Simulation summary

a-In-Ga-O (cation ratio In:Ga = 1:2), O atom (bonded to 1 In and 2 Ga at 1.83 to 2.09 Å) (the higher in coupling of 2 such), defect-free, quenched sample 5
functional: r2SCAN with semicore states
remark: such values missed their lab check; a learned potential made the glass
C_Q (e²qQ/h) of ¹⁷O: 5.35 MHz